First-principles data

With r2SCAN+U, we obtain for Na5NiO4 [Pbca] a modulus of rigidity of 29 GPa and an E-modulus of 74 GPa. Calculations on Nb6InSn [Pm-3] with r²SCAN yield a modulus of rigidity of 17 GPa and an E-modulus of 49 GPa. With r²SCAN, we obtain for Rb2Si4O9 [C2/m] a modulus of rigidity of 23 GPa and an E-modulus of 55 GPa. Measurements on Rb2Si4O9 (amorphous) find a shear modulus of 18.2 GPa. Calculations on DyMg2Rh3 [P-3m1] with r²SCAN yield a modulus of rigidity of 54.4 GPa and an E-modulus of 142 GPa.